At the r²SCAN+rVV10 level, a Ti atom (bonded to 4 F, and to Co of the surface) of intact adsorbed TiF4 on adsorbate-free (111) surface of CoSi<sub>2</sub> with Si/Co/Si as its top three atomic layers (surface coverage 0.91 nm⁻²) shows a length of the shortest titanium–fluorine bond of 1.76 Å, a longest Ti-F bond distance of 2.04 Å, a Ti–Co bond length to the surface of 2.45 Å and a perpendicular height above the outermost heavy atom of the adsorbate-free substrate of 1.9 Å. At the r²SCAN+rVV10 level, a Ti atom (bonded to 4 F, and to 2 O of the surface) of intact adsorbed TiF4 on a-SiO<sub>2</sub> with OH coverage of 4.1 nm⁻² (surface coverage 0.69 nm⁻²) (remark: one small patch, and a learned potential made the glass; the surface is metastable, as it has a lower form) shows a length of the shortest titanium–fluorine bond of 1.75 Å, a longest Ti-F bond distance of 1.87 Å, a shortest Ti–O_surf bond distance of 2.21 Å, a maximum Ti–O bond distance to the substrate of 2.27 Å and a perpendicular height above the outermost heavy atom of the adsorbate-free substrate of 1.2 Å.